We ran ωB97M-V/SMD//B3LYP-D4 on the aqueous cleavage of the Sc-N bond of Sc(OH)2(H2O)-NHSc(OH)2(H2O) (a cluster model of ScN) by F⁻ (3 further explicit waters, etchant at 1 mol/L, a path on which the metal first binds the new group) (remark: this method missed its lab check; includes the metal's uptake of water; the metal may hold too few waters; forms with a further bridge, which can be much lower, were left out) and found that its ΔG$_{RC}$ relative to isolated reactants (T = 25 °C) is -30.5 kJ mol⁻¹, its Gibbs free energy of the first transition state (Sc-F bond formation) relative to the separated reactants at 25 °C is -9.4 kJ mol⁻¹, its ΔG of the intermediate vs. separated reactants (bond intact, new ligand other than H2O on the metal, 25 °C) is -76.0 kJ mol⁻¹, its Gibbs free energy of TS2 (Sc–N bond cleavage with H transfer) relative to the separated reactants at 25 °C is -28.9 kJ mol⁻¹ and its G$_{rel}$ of the product complex (25 °C, reference: infinitely separated reactants) is -108.5 kJ mol⁻¹.
When the reaction HfCl4 → HfCl3* + Cl* at a full inhibitor layer of hexanethiol (bound by HexSH → C6H13S* + ½ H2; 6.1 per nm²) on clean Cu(111) surface (1.48 nm² cell, gas at 10 Pa) is calculated with transition-state theory on optB88-vdW//r²SCAN+rVV10 (remark: not checked against measurements; a product has no bond to the surface, and might desorb; an inhibitor lifts off the surface, over an unknown barrier; from a constrained structure, not a true saddle; includes a rearrangement of the surface; the inhibitors move aside, over an unknown barrier; the top may be a constrained point on the way into the layer; with estimated vibrations), the log10 of the reverse rate constant in s⁻¹ at 250 °C is 2.3.
We ran DFT-r2SCAN on an O atom (neighbours Ga at 1.86 Å (which has 4 O), In at 2.12 Å (3 O), In at 2.17 Å (6 O); 3.28 Å from the defect) at an O vacancy (charge +1; the missing O was bonded to 1 In and 2 Ga; nearest metals In at 1.6 Å, Ga at 2.6 Å, Ga at 3.1 Å, Zn at 3.3 Å and Ga at 3.4 Å) in amorphous In-Ga-Zn oxide (In:Ga:Zn = 1:4:1) (remark: a learned potential made the glass; this form is never the stable one in HSE06) and found that its s-projected atomic spin population (PAW sphere) is 0.007 electrons and its p contribution to the atom's net spin in its projector augmented-wave (PAW) sphere is 0.047 electrons.
When Ga on Si's site in alpha-quartz SiO2 (P3221) (charge +1, spin 1, about C1 symmetry, nucleus: Ga with 4 O at 1.74 to 1.93 Å, part of the defect, 1.89 Å from the atom with the most spin) is calculated with DD-PBE0 on HSE06 geometries (remark: HSE06, which gave the structure, may spread the hole too far; the isotropic part lacks core polarization), the Fermi contact term for ⁶⁹Ga is -72.3 MHz and the b(⁶⁹Ga) (axial hf term, A∥ = a + 2b) is 1.04 MHz.